r2SCAN+rVV10 predicts that CdP₈Te [Pc] has an E_form of -0.09 eV per atom.